LDA run on perovskite SrHfO3 with 2 Sn for Hf in 8 formula units, one quasi-random cell, stress-free (remark: not checked against measurements) finished: excess energy over a mechanical mixture of 0.75 perovskite SrHfO3 and 0.25 perovskite SrSnO3 = -24.9 meV per formula unit